Formula	Symmetry	System	Method	DOS within ~0.2 eV of E$_F$ [states/eV per atom]
NiFeW$_4$B$_4$	C2/m, #12	-	LDA	0.386
MoTaS$_3$Se	P3m1, #156	-	LDA	0.416
Pt4AgLiIn2	P4/mmm	on the lattice of Pt4AgCuIn2	LDA	0.265
InTlCd$_4$Sr$_2$	R$\bar{3}$m, #166	-	PBEsol	0.392